Simulation summary

amorphous SiO<sub>2</sub> bearing 4.1 OH per nm², with adsorbed WCl<sub>5</sub> (adsorbed without dissociation, 0.69/nm²) was studied in r2SCAN+rVV10 (remark: one small patch, and a learned potential made the glass; the surface is metastable, as it has a lower form), where its shortest adsorbate–surface W–O distance equals 2.21 Å, its shortest H···Cl hydrogen-bond distance (surface O-H donor) equals 2.36 Å and its largest Δr(W–Cl) upon adsorption equals 0.091 Å.

the gas-phase electron-impact dissociative ionization AlCl(NH2) + e⁻ → Cl⁺ + Al(NH2) + 2e⁻ was studied in B2GP-PLYP-D3(BJ)//ωB97X-D3(BJ) (remark: not checked against measurements), where its thermochemical threshold at 0 K equals 16.20 eV.

Within DFT-r2SCAN, a Ga atom (bonded to 5 O; 2.96 Å from the defect) at interstitial H (charge -1; as a hydroxyl; nearest metals Zn at 2.3 Å, Zn at 2.5 Å, In at 2.5 Å, In at 2.8 Å and Ga at 3.0 Å) in amorphous phase of In-Ga-Zn-O with 3:1:1 cation stoichiometry (remark: not checked against measurements; a learned potential made the glass; metals trap two of the electrons, and in HSE06 such forms are almost never as stable as charge +1; includes a lasting rearrangement of the glass; without the cell's charged background, about 0.2 eV higher per unit of positive charge; with the core hole its sign may differ) is found to have an initial-state Ga 1s core-level binding energy shift relative to the Ga average in the defect-free film of 0.07 eV and a change in the atom's initial-state Ga 1s binding energy on introducing the defect of 0.26 eV.

Within LAK on r2SCAN geometries, an O atom (neighbours Ga at 1.83 Å (which has 4 O), In at 2.07 Å (5 O), In at 2.27 Å (5 O); 2.6 Å from the defect) at interstitial H (charge -1; as H on metal; nearest metals In at 1.9 Å, In at 2.0 Å, In at 3.6 Å, In at 3.7 Å and In at 3.7 Å) in low-density amorphous structure of InGaZnO<sub>4</sub> at 5.53 grams per cubic centimetre (remark: such values missed their lab check; a learned potential made the glass; usually not the lowest form at this charge) is found to have a nuclear quadrupole coupling constant C_Q of ¹⁷O of 3.34 MHz and an asymmetry parameter η of the electric field gradient tensor of 0.73.

A C atom (bonded to 3 H and O) of intact adsorbed MeOH on clean (-111) face of HfO<sub>2</sub> in the monoclinic phase (at a coverage of 0.76/nm²) was studied in HSE06 ΔSCF on r2SCAN+rVV10 geometries (remark: not checked against measurements), where its C 1s core-level shift (CLS) with respect to carbon bonded to 3 H and one O in the free methanol molecule equals -0.66 eV.

(cyclopentadienyl)tris(dimethylamido)hafnium adsorbed on a full inhibitor layer of butyl(dimethylamino)dimethylsilane (bound by SiMe2(nBu)(NMe2) → SiC8H20N* + ½ H2; 1.3 per nm²), less one molecule per cell, on clean (111) facet of Cu (in-plane cell area 1.48 nm², pressure of the gas 10 Pa) was studied in transition-state theory on optB88-vdW//r2SCAN+rVV10 (remark: not checked against measurements; with estimated vibrations), where its log10 θ<sub>mol</sub>,eq (fractional, non-reactive) at 250 °C equals -2.6.

the surface reaction Me-amd(ads) + H<sub>2</sub>O<sub>2</sub>(ads) → HMe-amd(ads) + OOH(ads) on Rh(111) (HMe-amd: N,N'-dimethylacetamidine, Me-amd: N,N'-dimethylacetamidinate) was studied in harmonic transition-state theory on RPBE//rev-vdW-DF2 (remark: a bond is so stretched that an adsorbate may be little more than its pieces; further bonds break past the saddle), where its lg(k<sub>rev</sub>/s⁻¹) at 300 °C, site-normalised, unit coverages equals 13.1.

The reaction Zn(PEt3)2* + 2 F* → Zn vacancy + ZnF2(PEt3)2(g) at a top Zn atom (originally bonded to 4 F and 1 O) on fluorinated wurtzite ZnO(10-10), with 11.9 F per nm² (1.34 nm² cell) was studied in r2SCAN+rVV10 (remark: not checked against measurements; a state may be metastable; crowded by its periodic images; the surface is metastable, as it has a lower form), where its etch product desorption energy equals 3.88 eV.

Within r2SCAN with HSE06 band edges + a polaron self-interaction correction, La at the Ga position (La<sub>Ga</sub>) in corundum-type gallium(III) oxide (dopant-favourable growth limit, (Δμ_La, Δμ_Ga) = (-4.66, -0.17) eV with respect to the elements) (remark: not checked against measurements) is found to have a ΔE<sub>f</sub>(q = +1) with the Fermi energy at the VBM of 1.87 eV.

Within DFT-PBEsol, monoclinic ZrO<sub>2</sub>, space group P21/c, with Ge substituted on 6.25% of the cation sublattice (film constrained in plane to the (111) net of the polar phase, biaxially strained by -1%, own lowest-energy orientation, alloy modeled by one Zr<sub>30</sub>Ge<sub>2</sub>O<sub>64</sub> SQS) (remark: not checked against measurements; the monoclinic phase is strongly distorted) is found to have a film energy relative to the polar orthorhombic phase (Pca2_1) film of -7.5 meV per formula unit.

A Zn atom (bonded to 4 O; 3.68 Å from the defect) at an O vacancy (charge 0; the missing O was bonded to 2 In and 1 Ga; nearest metals Ga at 1.6 Å, In at 1.7 Å, In at 2.2 Å, Zn at 2.7 Å and Ga at 2.7 Å) in amorphous phase of In-Ga-Zn-O with 1:3:2 cation stoichiometry was studied in DFT-r2SCAN (remark: not checked against measurements; a learned potential made the glass; with the core hole its sign may differ), where its initial-state Zn 1s core-level binding energy shift relative to the Zn average in the defect-free film equals -0.65 eV and its change in the atom's initial-state Zn 1s binding energy on introducing the defect equals -0.48 eV.

chlorine substituted for aluminum at the symmetrical Σ11 (113)[1-10] tilt boundary in Al3Sc with the L1_2 structure (substituting for Al 1.4 Å from the boundary plane, one solute atom per 1.11 nm²) was studied in DFT-r2SCAN (remark: not checked against measurements), where its bulk-to-segregation-site energy difference for the solute, substitutional in bulk Al<sub>3</sub>Sc as reference (negative = exothermic segregation) equals -0.80 eV.

Within r2SCAN-D4//ωB97X-D3(BJ), gaseous Si3H8 (name: trisilane) (remark: this method's mean absolute error is over its lab check's limit) is found to have a first vertical ionization energy of 9.78 eV.

Within r2SCAN ΔSCF on r2SCAN+rVV10 geometries, a surface Ru atom (bonded to 9 Ru, and to C of the adsorbate; 0.1 Å above the adsorbate-free surface's top heavy atom) beside intact adsorbed CO2 on uncovered (0001) face of ruthenium (at a coverage of 0.99/nm²) is found to have a Ru 3d5/2 core-level binding energy relative to E<sub>F</sub> (calibrated against one experimental peak) of 279.72 eV, a Ru 3d5/2 binding energy shift relative to the substrate peak of -0.28 eV, a Ru 3d5/2 core-level shift excluding final-state screening, relative to the same line of the substrate of -0.27 eV and a final-state (screening) contribution to the Ru 3d5/2 binding energy shift from the substrate line of -0.01 eV.

An interstitial Ti atom (Ti<sub>i</sub>) in CuAu-ordered Ga<sub>0.5</sub>Al<sub>0.5</sub>As (atomically ordered alloy) was studied in DD-RSH-CAM (remark: a lower state may be missing; a less sure level; less sure for a partly filled d or f shell; this method missed its lab check), where its trap level E<sub>t</sub> − E<sub>v</sub> (2+/+) equals 0.85 eV, its trap depth E<sub>c</sub> − E<sub>t</sub> (2+/+) equals 1.18 eV, its trap level E<sub>t</sub> − E<sub>v</sub> (+/0) equals 1.96 eV and its trap depth E<sub>c</sub> − E<sub>t</sub> (+/0) equals 0.07 eV.

Within transition-state theory on rev-vdW-DF2//r2SCAN+rVV10 (no better than guessing on published processes), the initial uptake of tetrakis(dimethylamido)hafnium after the inhibitor butylamine (100 Pa; a layer with a one-molecule gap in each cell wherever it stays) on Ru(0001) (clean) vs. a-HfO<sub>2</sub> (6.7 OH nm⁻²) (precursor partial pressure 10 Pa) (remark: this method missed its lab check on sticking probabilities; first steps on ideal surfaces, not a film's selectivity; one patch of a glass that a learned potential made; this approach missed its lab check on selectivity) is found to have a log10 of the uptake rate ratio of Ru(0001) to HfO<sub>2</sub> at 150 °C of 0.0.